{"compound": "a Si dangling bond (backed by three Si) near the interface of HfO2 on Si(001)", "system": "0.7 Å into the Si from interface 2, the lower (001) face of Si against HfO2, total charge 0, reaction: Si-H + HF → Si-F + H2", "method": "RPBE", "remark": "one path at one site in one model; not checked against measurements", "energy of the initial state with respect to a lone neutral passivated site and a free HF molecule [eV]": -0.09, "energy at the top of the reaction barrier, taking the isolated uncharged passivated site plus HF in vacuum as zero [eV]": 1.38, "EFS relative to isolated neutral passivated site + HF(g) [eV]": -0.72, "reaction energy referenced to isolated reactants, with the products fully separated [eV]": -1.07}
{"compound": "unsaturated bond on a Ga atom bonded to three N atoms, close to the interface of SiO₂ on the polar faces of Al₀.₂₅Ga₀.₇₅N", "system": "0.6 Å into the Al0.25Ga0.75N from interface 1, the metal face, (0001), of Al0.25Ga0.75N against SiO2, total charge 0, reaction: among the atoms of Ga-H + HF, a step that breaks Ga-H and F-H and forms Al-F and H-H", "method": "HISS", "remark": "one path at one site in one model; an end point may not be fully relaxed; the path dips below its start; not checked against measurements", "energy of the initial state with respect to a lone neutral passivated site and a free HF molecule [eV]": -0.61}